Computed values

Formula; Case; Theory; Remark; Result
anatase TiO2 supercell of 8 formula units with 1 Ca substituting for Ti and 2 F for O; lowest-energy configuration found, relaxed to zero stress, space group P-42m; r2SCAN+rVV10; not checked against measurements; "average Ti bond length 1.920 Å; smallest nearest-neighbor distance around Ti 1.826 Å; ECoN(Ti) 5.6; maximum displacement of titanium atoms from their ideal sites 0.23 Å; average Ca bond length 2.364 Å; smallest nearest-neighbor distance around Ca 2.363 Å"
rutile-type TiO2 with 2 substitutional Sc on the Ti sublattice and 1 vacancy on the O sublattice per 8-formula-unit cell; lowest-energy configuration found, (110) film epitaxially strained to MoO2, space group Cm; r2SCAN+rVV10; "not checked against measurements; for one orientation of the dopants"; "average Ti bond length 1.895 Å; smallest nearest-neighbor distance around Ti 1.710 Å; ECoN(Ti) 4.9; maximum displacement of titanium atoms from their ideal sites 0.53 Å; average Sc bond length 2.042 Å; smallest nearest-neighbor distance around Sc 2.027 Å"
anatase TiO2 supercell of 8 formula units with 2 Sc substituting for Ti and 2 Cl for O; space group P1, fully optimized lattice, most stable atomic arrangement found; r2SCAN+rVV10; not checked against measurements; "average Ti bond length 1.918 Å; smallest nearest-neighbor distance around Ti 1.738 Å; ECoN(Ti) 5.3; maximum displacement of titanium atoms from their ideal sites 1.06 Å; average Sc bond length 2.028 Å; smallest nearest-neighbor distance around Sc 1.961 Å"
zirconium-alloyed rutile TiO2 containing 4 Zr in place of Ti per 8 formula units; single SQS, zero stress, space group Cm; r2SCAN+rVV10; "not checked against measurements; its symmetry isn't settled"; "average Ti bond length 1.962 Å; smallest nearest-neighbor distance around Ti 1.855 Å; ECoN(Ti) 5.7; maximum displacement of titanium atoms from their ideal sites 0.17 Å; average Zr bond length 2.084 Å; smallest nearest-neighbor distance around Zr 2.030 Å"